{"formula": "WSe2 (tungsten diselenide)", "case": "recoiling Se atom, 2H, 3-fold W-coordinated PKA, 150 atoms, T = 0 K, r2SCAN+rVV10 lattice constants, PKA direction [-1 0.24 0.76 0.03] at 38° to a bond, impact parameter 1.0 Å on the Se atom 3.1 Å ahead, one run, E_PKA = 27.1 eV", "xc": "r2SCAN molecular dynamics", "distance of the struck atom from its site (at 5.48 fs) [Å]": 0.44, "distance of the struck atom from its site (at 8.34 fs) [Å]": 0.67, "distance of the struck atom from its site (at 12.93 fs) [Å]": 1.00, "distance of the struck atom from its site (at 18.13 fs) [Å]": 1.32, "distance of the struck atom from its site (at 28.34 fs) [Å]": 1.80, "distance of the struck atom from its site (at 42.79 fs) [Å]": 2.27}